First-principles data

Compound & Symmetry & Case & Method & Remark & Result \\
\hline
TiN & Fm-3m & free-standing 1.91 nm thick (100) film, 9 atomic layers, 300 K, current along [001] & RPBE on rescaled r2SCAN geometries & not checked against measurements & ballistic conductance per width 26.7 G₀/nm; ballistic conductance per cross-sectional area 1.08 ×10¹⁵ S/m²; ratio to the bulk's ballistic conductance per area 0.981; ratio to the bulk's conductivity (at the same constant relaxation time) 0.926 \\
a bilayer of GaSe-type Ga2SSe (Se-Ga-Ga-S from the bottom) on H-MoTe2 midway between AbA BaaB and AbA CbbC stacking & - & sites lettered from the bottom, anions in capitals, strained to a common lattice & HSE06-D3(BJ) on r2SCAN+rVV10 geometries & not checked against measurements & electrostatic potential step (vacuum above minus below) -170.4 mV \\
the gas-phase reaction MoOF4 + SiH3OH → Mo(OSiH3)(OH)F4 & - & second reactant: a molecular model of a lone silanol, in its smallest model; surface modeled: silica & CCSD(T)//ωB97X-D3(BJ) (ωB97X-V for some structures) & not checked against measurements; its basis overbinds saddles with such heavy atoms, so the barrier is probably too low & activation enthalpy at 298 K (from separated reactants, singlet path) 95.3 kJ/mol \\
first intermediate in the aqueous cleavage of the Si-O bond of Si(OH)3-OTi(OH)3 (a cluster model of a silicate of Ti) by HF & - & 3 further explicit waters, etchant at 1 mol/L, associative path; at this point: adduct & B3LYP-D4/C-PCM & - & Si-O distance (bond to the leaving group) 1.752 Å; Si-F distance (new bond) 1.724 Å; angle between the new bond and the bond to the leaving group 178 degrees \\
LiAl$_3$ & Pm-3m & Al-rich by 0.2 at.% & PBEsol + transition-state theory with r2SCAN vibrations & the same calculation in r2SCAN missed its lab check on diffusion in compounds; a lower path may exist & Arrhenius activation energy at 300 °C of the net-transport (not tracer) diffusivity of Li 1.85 eV; log10 of the net-transport (not tracer) diffusivity of Li in cm²/s at 100 °C -24.4; log10 of the net-transport (not tracer) diffusivity of Li in cm²/s at 300 °C -16.1; log10 of the net-transport (not tracer) diffusivity of Li in cm²/s at 400 °C -13.7 \\
fcc Ir(111) / 1 atomic plane of hcp Ru(0001) / fcc Ir(111) junction & - & listed from the bottom up, strained by up to 0.4%, close-packed rows parallel, the two leads twinned & r2SCAN & an idealized interface & net Bader charge per area of the lower Ir -1.7 e/nm²; net Bader charge per area of the Ru 3.4 e/nm²; net Bader charge per area of the upper Ir -1.7 e/nm² \\
divanadium nitride & P-31m & H trapped at a vacancy of V, 5 V and 2 N around the hydrogen atom & r2SCAN+rVV10 on rescaled r2SCAN geometries & not checked against measurements & binding energy of interstitial H to the vacancy (positive if they attract, without zero-point energy) 0.19 eV; binding energy of interstitial H to the vacancy (positive if they attract, with zero-point energy from r2SCAN) 0.18 eV \\
OsY$_3$ & Pnma & geometry optimized at the r²SCAN level, axis convention c < a < b & HSE06 & - & ballistic conductance per area (across the (111) plane) 0.230 ×10¹⁵ S/m² \\
gas-phase reaction Hf(CH3O)3Cp + Si(OH)(CH3)(OSiH3)2 → Hf(OSi(CH3)(OSiH3)2)(CH3O)3 + CpH & - & second reactant: a molecular model of a silanol beside a methyl; surface modeled: a low-k organosilicate & ωB97M-V//ωB97X-D3(BJ) & not checked against measurements & reaction enthalpy at 298 K -22.7 kJ/mol; Gibbs energy of reaction at 100 °C and 1 bar -10.0 kJ/mol; Gibbs energy of reaction at 200 °C and 1 bar -6.7 kJ/mol; Gibbs energy of reaction at 300 °C and 1 bar -3.3 kJ/mol; Gibbs energy of reaction at 400 °C and 1 bar 0.2 kJ/mol \\
amorphous InGaZnO4 of low density (5.53 g/cm³) & - & Ga atom (bonded to 4 O; 3.71 Å from the defect) at interstitial H (charge +1; as a hydroxyl; nearest metals Zn at 2.3 Å, Zn at 2.4 Å, In at 2.5 Å, Ga at 2.7 Å and Ga at 3.4 Å) & HSE06 on r2SCAN geometries & such values missed their lab check; a learned potential made the glass & quadrupole coupling C_Q of ⁷¹Ga 13.3 MHz \\
β-gallium sesquioxide & C2/m & point defect Pt$_{\mathrm{Ga}}$, 6-coordinate Ga site, mean Ga–O bond length 2.00 Å, spin-only moments 0 μB (charge +1) and 1 μB (charge 0) & r2SCAN & the host also self-traps holes; such values missed their lab check & emission width at 0 K (hole capture at charge 0) 0.60 eV \\
alpha-gallium mononitride & - & point defect Mn$_{\mathrm{Ga}}$, charge -1, spin 5/2, about C3v symmetry, nucleus: Mn with 4 N at 2.07 to 2.08 Å, part of the defect and with the most spin & r2SCAN on HSE06 geometries & - & net spin on the atom (in its Voronoi cell) 4.476 electrons \\